First-principles data

When a neutral magnesium vacancy in MgAg2Al (space group Fm-3m, no. 225) (32-atom cell, chemical potentials of the pure elements) is calculated with DFT-PBE (remark: doubtful), the E_f is 0.68 eV.
We ran DFT-PBEsol on a neutral nickel vacancy in nickeline (NiAs) (space group P6_3/mmc, no. 194) (in the arsenic-rich limit, using a cell of 32 atoms) and found that its E_f is 0.15 eV.
We ran DFT (LDA) on a neutral Al-on-Ga antisite (site 2 of 2) in Ga3AlP4 (space group Pmm2) (32-atom cell, from the pure elements) (remark: doubtful: it includes the strain energy of another functional's geometry) and found that its E_f is -0.40 eV.
We ran DFT-PBE on neutral lithium at an interstitial site in 2H-GaP (in the gallium-rich limit, using a cell of 36 atoms) (remark: doubtful) and found that its E_f is 0.54 eV.